| Formula | System | Theory | Remark | Result |
|---|---|---|---|---|
| amorphous Si3N4 with 4.3 NH2 and 4.3 NH per 100 Å² of surface | reaction N-H* + Ru(EtCp)(dmpd) → N-Ru(EtCp)* + Hdmpd (Ru(EtCp)(dmpd) = (2,4-dimethylpentadienyl)(ethylcyclopentadienyl)ruthenium) at a full inhibitor layer of acetylacetone (enol) (bound by Hacac + NH2* → C5H7O2* + NH3; 3.4 per nm²), less one molecule per cell,, 1.16 nm² cell, gas at 10 Pa | transition-state theory on rev-vdW-DF2//r2SCAN+rVV10 | not checked against measurements; a higher saddle may lie on the way; from a constrained structure, not a true saddle; its edge-sharing tetrahedra may be unusually reactive; one patch of a glass that a learned potential made; the constraint may raise the top; the slab has a lower form; with estimated vibrations | log10 of the reaction probability at 250 °C -27.0 |
| gas-phase reaction HN(CH3)2 + Si(OCH3)(OSiH3)3 → Si(OH)(OSiH3)3 + N(CH3)3 | second reactant: a molecular model of a methoxy group; surface modeled: silica | transition-state theory with Eckart tunneling on ωB97M-V//ωB97X-D3(BJ) | not checked against measurements | log₁₀ reaction probability per collision (100 °C, high-pressure limit) -41.6; log₁₀ reaction probability per collision (200 °C, high-pressure limit) -34.1; log₁₀ reaction probability per collision (300 °C, high-pressure limit) -29.1; log₁₀ reaction probability per collision (400 °C, high-pressure limit) -25.6 |
| Cu2O(100) with 5.6 bridging OH per nm² (a model of copper's native oxide) | reaction O-H* + MoCl5 → O-MoCl4* + HCl at a full inhibitor layer of butylphosphonic acid (bound by BuPO3H2 + OH* → PC4H10O3* + H2O; 5.6 per nm²), less one molecule per cell,, 1.43 nm² cell, gas at 10 Pa | transition-state theory on HSE06-D3(BJ)//r2SCAN+rVV10 | not checked against measurements; a higher saddle may lie on the way; a surface atom is drawn up, over an unknown barrier; an unconfirmed saddle; the reference layer relaxed to a lower form; with estimated vibrations | log10 of the reaction probability at 400 °C -6.9 |
| gas-phase reaction C6H5NH2 + Si(CH3)(OSiH3)3 → CH4 + Si(OSiH3)3(NHC6H5) | second reactant: a molecular model of a methyl; surface modeled: a low-k organosilicate | transition-state theory with Eckart tunneling on ωB97M-V//ωB97X-D3(BJ) | not checked against measurements | log₁₀ reaction probability per collision (100 °C, high-pressure limit) -34.7; log₁₀ reaction probability per collision (200 °C, high-pressure limit) -29.2; log₁₀ reaction probability per collision (300 °C, high-pressure limit) -25.4; log₁₀ reaction probability per collision (400 °C, high-pressure limit) -22.7 |
| a-HfO2 (F coverage: 6.7 nm⁻²) | reaction F* + BuSH → SBu* + HF (BuSH = butanethiol), 1.19 nm² cell, gas at 10 Pa | transition-state theory on rev-vdW-DF2//r2SCAN+rVV10 | this method missed its lab check on sticking probabilities; one patch of a glass that a learned potential made; the slab has a lower form | log10 of the reaction probability at 250 °C -10.4 |
| clean Ru(0001) | reaction Hf(NO3)4 → HfN4O12* (with its ring open) at a full inhibitor layer of butanethiol (bound by BuSH → C4H9S* + ½ H2; 5.7 per nm²), 1.57 nm² cell, gas at 10 Pa | transition-state theory on r2SCAN+rVV10 | not checked against measurements; an unconfirmed saddle; the inhibitors move aside, over an unknown barrier; with estimated vibrations | log10 of the reaction probability at 250 °C -21.6 |
| 2×1-reconstructed Si(100) with both atoms of each dimer terminated by one H apiece | reaction Si-H* + Mo(NMe2)4 → Si-Mo(NMe2)3* + HNMe2 (Mo(NMe2)4 = tetrakis(dimethylamido)molybdenum), 1.18 nm² cell, gas at 10 Pa | transition-state theory on HSE06-D3(BJ)//r2SCAN+rVV10 | r2SCAN+rVV10 missed its lab check on sticking probabilities; a higher saddle may lie on the way | log10 of the reaction probability at 250 °C -4.1 |
| gas-phase reaction between SiH3N(CH3)2 and SiCl2 yielding the insertion product CH3N(CH3)SiH2SiHCl2 | - | transition-state theory with Eckart tunneling on ωB97M-V//ωB97X-D3(BJ) | this method missed its lab check on rates; may be far slower at low pressure | log₁₀ reaction probability per collision (100 °C, high-pressure limit) -11.6; log₁₀ reaction probability per collision (200 °C, high-pressure limit) -10.4; log₁₀ reaction probability per collision (300 °C, high-pressure limit) -9.6; log₁₀ reaction probability per collision (400 °C, high-pressure limit) -9.1 |
| gas-phase reaction WF6 + SiH3OSiOSiH3 → W(SiF(OSiH3)2)F5 | second reactant: a molecular model of a twofold Si, which is a silylene; surface modeled: silica | transition-state theory with Eckart tunneling on ωB97M-V//ωB97X-D3(BJ) | not checked against measurements | log₁₀ reaction probability per collision (100 °C, high-pressure limit) -6.8; log₁₀ reaction probability per collision (200 °C, high-pressure limit) -6.6; log₁₀ reaction probability per collision (300 °C, high-pressure limit) -6.4; log₁₀ reaction probability per collision (400 °C, high-pressure limit) -6.3 |
| gas-phase silylation Ru(Me-amd)2(CO)2 + SiH4 → Ru(Me-amd)(SiH3)(CO)2 + HMe-amd | HMe-amd: N,N'-dimethylacetamidine, Me-amd: N,N'-dimethylacetamidinate | transition-state theory with Eckart tunneling on ωB97M-V//ωB97X-D3(BJ) | not checked against measurements | log₁₀ reaction probability per collision (100 °C, high-pressure limit) -13.8; log₁₀ reaction probability per collision (200 °C, high-pressure limit) -12.0; log₁₀ reaction probability per collision (300 °C, high-pressure limit) -10.7; log₁₀ reaction probability per collision (400 °C, high-pressure limit) -9.8 |
| bimolecular gas-phase exchange Rh(CH2CHCH2)3 + AlH3 → RhH(CH2CHCH2)2 + AlH2(CH2CHCH2) | - | transition-state theory with Eckart tunneling on ωB97M-V//ωB97X-D3(BJ) | not checked against measurements; one step's saddle wasn't found in DFT; overstated, as the saddle lies below the reactants; the pair may be trapped as a complex | log₁₀ reaction probability per collision (100 °C, high-pressure limit) -3.9; log₁₀ reaction probability per collision (200 °C, high-pressure limit) -4.1; log₁₀ reaction probability per collision (300 °C, high-pressure limit) -4.2; log₁₀ reaction probability per collision (400 °C, high-pressure limit) -4.3 |
| clean W(110) | reaction Mo(C6H6)2 → C12H11Mo* + H* (by C-H scission) at a full inhibitor layer of aniline (bound by aniline → C6H6N* + ½ H2; 2.0 per nm²), less one molecule per cell,, 1.48 nm² cell, gas at 10 Pa | transition-state theory on r2SCAN+rVV10 | not checked against measurements; a structure isn't fully relaxed; an unconfirmed saddle; with estimated vibrations | log10 of the reaction probability at 250 °C 0.0 |